When C replacing O, with added F, close to the interface of the a-SiO$_{2}$/a-InGaZnO$_{4}$ heterostructure, model no. 2 (1.9 Å into the amorphous InGaZnO4 from interface 1) is calculated with HISS (remark: one site in one model; a metastable level in HSE06; includes a wider rearrangement of the stack; its depth differs with its charge; the same calculation in HSE06 missed its lab check), the (+2/+1) charge transition level above the a-InGaZnO$_{4}$ VBM is 2.53 eV.